Computed values

Mg4N2HF in #74 by HSE (remark: doubtful: the cell and its end members may not have kept one structure) → Mg2NF–Mg2NH mixing energy (Fd-3m endmembers as reference) 4.373 meV atom⁻¹
Mg8N4HF3 in #166 by GGA-PBEsol (remark: doubtful: the cell and its end members may not have kept one structure) → Mg2NF–Mg2NH mixing energy (Fd-3m endmembers as reference) 2.671 meV atom⁻¹